First-principles data

Formula, Symmetry, Case, Functional, Bulk modulus [GPa]
Ag2Sn3Sr, "P6/mmm, hexagonal", on the lattice of SrAg2Al3, r²SCAN, 168
Li4O4Rh, "I4/m, tetragonal", -, HSE, 69
AsCl6Cs, "F-43m, cubic", on the lattice of CsVCl6, r²SCAN, 8
HfNbSe4, "P-3m1, trigonal", -, rVV10, 39
SiSn2Ti3Zr3, "P-62m, hexagonal", -, GGA-PBEsol, 125
CrZn12, Im-3, on the lattice of CrAl12, SevenNet-l3i5 (machine-learned potential), 55
Ag2BeHfS4, "I-42m, tetragonal", -, PET-MAD-S 1.6 (machine-learned potential), 66
Al3AsInP3, "P3m1, trigonal", -, HSE, 81
Pd2Pt7, "P-62m, hexagonal", -, EAM (force field), 233
Br6PdSr, "R-3, rhombohedral", -, PET-OMat-S (machine-learned potential), 18
Cu3Pb, R-3m, -, PET-OMat-S (machine-learned potential), 89
Na2P2Th, "P-3m1, trigonal", -, r²SCAN, 51